Compound  Symmetry  System  Method  Remark  Result
V2ZrHfS8  C2/m  isolated sheet, 1L  r²SCAN  -  mean density of states in a window of roughly ±0.2 eV centred on EF 0.309 states/eV per atom; spin polarisation near the Fermi level 94.15 %; maximum site-projected spin moment 1.201 μB
PtIrTe6  R-3  -  r2SCAN-L  -  mean density of states in a window of roughly ±0.2 eV centred on EF 0.402 states/eV per atom
(001)-oriented Zn4Ag surface  Immm  6.8 Å thick film  LDA  -  mean density of states in a window of roughly ±0.2 eV centred on EF 0.361 states/eV per atom
(001)-oriented Sr2P surface  Fd-3m  12.5 Å thick film  MS-PBEl  -  mean density of states in a window of roughly ±0.2 eV centred on EF 0.436 states/eV per atom
SnNiY  P-62m  -  r2SCAN+rVV10  -  mean density of states in a window of roughly ±0.2 eV centred on EF 0.362 states/eV per atom
In2SbSe  P4/mmm  -  r²SCAN  -  mean density of states in a window of roughly ±0.2 eV centred on EF 0.302 states/eV per atom; Fermi-surface average of vF 9.863 10⁵ m/s
(110)-oriented PdLaMg2 surface  Cmcm  11.9 Å thick film  MVS  -  mean density of states in a window of roughly ±0.2 eV centred on EF 0.691 states/eV per atom
(110)-oriented In2ZnPd8 surface  C2/m  11.7 Å thick film  WC  -  mean density of states in a window of roughly ±0.2 eV centred on EF 0.425 states/eV per atom
(100)-oriented Cu9Ag surface  Cmmm  3.6 Å thick film  r2SCAN+SOC  doubtful: the k-mesh, or the interpolation on it, may be too coarse  mean density of states in a window of roughly ±0.2 eV centred on EF 0.374 states/eV per atom
(001)-oriented InIrO4 surface  P2/c  5.3 Å thick film  LDA (VWN)  -  mean density of states in a window of roughly ±0.2 eV centred on EF 0.652 states/eV per atom
(110)-oriented InCuPd4 surface  C2/m  10.4 Å thick film  GGA-PBEsol  -  mean density of states in a window of roughly ±0.2 eV centred on EF 0.538 states/eV per atom
(010)-oriented Ru6ZrHf5 surface  Cmmm  20.5 Å thick film  GGA-PBEsol  -  mean density of states in a window of roughly ±0.2 eV centred on EF 0.425 states/eV per atom
1T-palladium diselenide  P-3m1  -  HSE06+D3(BJ)  -  mean density of states in a window of roughly ±0.2 eV centred on EF 0.298 states/eV per atom; Fermi-surface average of vF 5.834 10⁵ m/s
Ba2AgCu  P21/m  (010) surface, 9.3 Å film  LDA  -  mean density of states in a window of roughly ±0.2 eV centred on EF 0.768 states/eV per atom
MoWGe4  P4/mmm  -  HSEsol  -  mean density of states in a window of roughly ±0.2 eV centred on EF 0.101 states/eV per atom
(110)-oriented MoWNbTa surface  P4mm  4.5 Å thick film  r²SCAN  -  mean density of states in a window of roughly ±0.2 eV centred on EF 1.326 states/eV per atom
Hf2CSi  P63/mmc  -  LDA  -  mean density of states in a window of roughly ±0.2 eV centred on EF 0.334 states/eV per atom
Al4MoTi  -  thin film exposing the (001) face, film thickness ca. 12 Å, Miller indices {001} in the underlying tetragonal lattice, Nb substitution at the outermost Ti positions  LDA  -  mean density of states in a window of roughly ±0.2 eV centred on EF 0.723 states/eV per atom
SnHfS2Te2  P2/m  isolated sheet, 2L  r2SCAN+rVV10  -  mean density of states in a window of roughly ±0.2 eV centred on EF 0.140 states/eV per atom
BaAu4As2  C2/m  (100) surface, 12.0 Å film  GGA-PBEsol  -  mean density of states in a window of roughly ±0.2 eV centred on EF 0.329 states/eV per atom
(100)-oriented β-molybdenum monoboride surface  -  4.7 Å thick film  HSE  -  mean density of states in a window of roughly ±0.2 eV centred on EF 0.562 states/eV per atom
Mg3Sr4  -  thin film exposing the (110) face, roughly 9 angstroms thick  GGA-PBEsol  -  mean density of states in a window of roughly ±0.2 eV centred on EF 0.908 states/eV per atom
(11-20)-oriented Rh4TiMg3 surface  R-3m  10.9 Å thick film  r²SCAN  -  mean density of states in a window of roughly ±0.2 eV centred on EF 0.452 states/eV per atom
Ba2MgSn6  P-3m1  (11-20) surface, 13.9 Å film  r2SCAN+D3(BJ)-ATM  -  mean density of states in a window of roughly ±0.2 eV centred on EF 0.393 states/eV per atom
hexagonal hafnium diboride  -  -  LDA  -  mean density of states in a window of roughly ±0.2 eV centred on EF 0.104 states/eV per atom
(110)-oriented WV3 surface  Fm-3m  4.3 Å thick film  HSE  -  mean density of states in a window of roughly ±0.2 eV centred on EF 1.131 states/eV per atom
(11-20)-oriented Zn2MgSrGe2 surface  P-3m1  4.3 Å thick film  LDA  -  mean density of states in a window of roughly ±0.2 eV centred on EF 0.225 states/eV per atom
(110)-oriented Al5ZnCo4 surface  P4/mmm  6.0 Å thick film  GGA-PBEsol  -  mean density of states in a window of roughly ±0.2 eV centred on EF 0.759 states/eV per atom
Ir3VTi2  P4/mmm  -  GGA-PBEsol  -  mean density of states in a window of roughly ±0.2 eV centred on EF 1.105 states/eV per atom; Voigt–Reuss–Hill shear modulus 92.75 GPa; modulus of elasticity (Hill average) 249.2 GPa; single-crystal elastic constant C11 431.4 GPa; single-crystal elastic constant C12 154.6 GPa; single-crystal elastic constant C13 205.1 GPa
(010)-oriented Al8CuRu3 surface  Immm  8.3 Å thick film  HISS  -  mean density of states in a window of roughly ±0.2 eV centred on EF 0.137 states/eV per atom
(110)-oriented Al2La3Mg surface  P4/mmm  10.6 Å thick film  HSE  -  mean density of states in a window of roughly ±0.2 eV centred on EF 0.680 states/eV per atom
Al5Sc4Mg  P4/mmm  -  r²SCAN  -  mean density of states in a window of roughly ±0.2 eV centred on EF 0.518 states/eV per atom